DFT results

When In2V2O7 (Fd-3m) is calculated with DFT-HSE06, the site magnetic moment (max.) is 0.81 Bohr magnetons, the saturation magnetisation μ_0M_s is 0.20 T and the min(E_non-FM) − E_FM is 2 meV per magnetic atom.

We ran DFT-r2SCAN on the (332) face of tetragonal Fe2B and found that its workfunction is 4.62 eV. In the lab, Fe2B (I4/mcm) shows a work function of 3.3 eV.